compound	space group	method	remark	bulk modulus K [GPa]	observed
CoMo3	Immm	SevenNet-l3i5 (machine-learned potential)	not the ground state	241	-
MgCdSn2As4	I-4, No. 82	PET-OMat-S+D3(BJ) (machine-learned potential)	-	51	-
Mg	Im-3m, No. 229	MEAM (force field)	-	37	Mg (P63/mmc): bulk modulus 35.6 GPa (polycrystal)
RbGeI3	Pm-3m	PET-OMAD-S (machine-learned potential)	-	20	-